{"compound": "Cu(111) (clean surface)", "system": "surface Cu atom (bonded to 9 Cu, and to I and Hf of the adsorbate; 0.1 Å above the adsorbate-free surface's top heavy atom; one of 3 alike) beside intact adsorbed HfI4, coverage 1.14 per nm²", "method": "r²SCAN+rVV10", "shortest Cu-Cu bond distance [Å]": 2.51, "maximum Cu–Cu bond length [Å]": 2.61, "bond length between surface Cu and adsorbate I [Å]": 2.76, "bond length between surface Cu and adsorbate Hf [Å]": 3.24}